Simulation summary

When Ba2InSn6 (space group P-3m1) is calculated with r2SCAN meta-GGA (remark: metallic, and in good metals electrons carry most of the heat), the bulk over shear modulus is 2.32, the longitudinal sound speed is 3.08 km/s, the transverse sound speed is 1.61 km/s, the mean sound speed is 1.80 km/s, the Debye temperature is 171 K and the minimum lattice thermal conductivity is 0.35 W/(m K).
When C15H11BrO (space group P-1) is calculated with r2SCAN+rVV10, the electron mass (at 11° from b) is 2.2 m_e, the electron mass (at 29° from [101]) is 11 m_e and the electron mass (at 18° from [11−1]) is 21 m_e.
We ran r2SCAN meta-GGA on HfV4Ru5 (space group P4/mmm) and found that its electrons per atom (filled shells, Hf 5d) is 3.0, its band centre from the Fermi level (filled shells, Hf 5d) is -2.38 eV, its electrons per atom (filled shells, V 3d) is 3.8, its band centre from the Fermi level (filled shells, V 3d) is -2.85 eV, its electrons per atom (filled shells, Ru 4d) is 7.3 and its band centre from the Fermi level (filled shells, Ru 4d) is -3.39 eV.
When Ti4Pd5Ag (space group P4/mmm) is calculated with r2SCAN meta-GGA, the states at the Fermi level per eV per atom of its element (Ti 3d) is 1.32, the states at the Fermi level per eV per atom of its element (Pd 4d) is 0.31 and the states at the Fermi level per eV per atom of its element (Ag 4d) is 0.063.